cubic MoCo₂ (#227), (001) in-plane biaxial strain of -1.2%
functional: PET-OMat-S (machine-learned potential)
E(ε) − E(0): 4.512 meV atom⁻¹
average in-plane stress (tensile positive): -5.181 GPa

rhombohedral ordered In₀.₅AlGa₀.₅O₃ (#146), +3% biaxial strain parallel to (0001), zero out-of-plane strain
functional: PBE+D3
E(ε) − E(0): 27.23 meV atom⁻¹
average in-plane stress (tensile positive): 13.62 GPa

monoclinic YSc₂AlN₄ (#10), ε_[010] = -4.5%, uniaxial
functional: PBEsol
E(ε) − E(0): 27.25 meV atom⁻¹
uniaxial stress (+ tensile, − compressive): -17.27 GPa

orthorhombic CoPdSbAs (#25), (001) in-plane biaxial strain of +1.2%
functional: PET-OMAD-S (machine-learned potential)
E(ε) − E(0): 2.241 meV atom⁻¹
average in-plane stress (tensile positive): 1.757 GPa

orthorhombic HInO₂ (#31), uniaxial strain ∥ [001]: +3%, transverse dimensions constant
functional: PBEsol
E(ε) − E(0): 5.387 meV atom⁻¹
uniaxial stress (+ tensile, − compressive): 6.122 GPa

cubic ZnHfF₆ (#225), -3.6% biaxial strain parallel to (110), zero out-of-plane strain
functional: PBE
remark: doubtful
E(ε) − E(0): 29.75 meV atom⁻¹

ordered W₀.₂₅Mo₀.₇₅O₃, nanosheet, both in-plane lattice constants changed by -1%
functional: PET-MAD-S 1.6 (machine-learned potential)
E(ε) − E(0): 2.327 meV atom⁻¹
mean normal membrane stress (tension positive): -1.968 N/m

wurtzite SiGe (P63mc), +2.4% biaxial strain in the (10-10) plane
functional: r²SCAN
E(ε) − E(0): 14.52 meV atom⁻¹
average in-plane stress (tensile positive): 4.510 GPa

orthorhombic Fe₂CoPtNi₄ (#25), ε_[010] = +3%, uniaxial
functional: MACE-MPA-0 (machine-learned potential)
E(ε) − E(0): 6.491 meV atom⁻¹
uniaxial stress (+ tensile, − compressive): 5.917 GPa

orthorhombic GaBO₂S (#46), strained +3.6% in shear between [010] and [001]
functional: PBE
E(ε) − E(0): 1.164 meV atom⁻¹
τ_shear: 0.736 GPa

trigonal Sn₂GeSeTe₂ (#156), strained +3% in shear between [11̄00] and [0001]
functional: PBE
E(ε) − E(0): 1.882 meV atom⁻¹
τ_shear: 0.678 GPa

orthorhombic gadolinium scandate (#62), (001) in-plane biaxial strain of +3%
functional: MACE-MPA-0+D3(BJ) (machine-learned potential)
E(ε) − E(0): 19.03 meV atom⁻¹
average in-plane stress (tensile positive): 7.835 GPa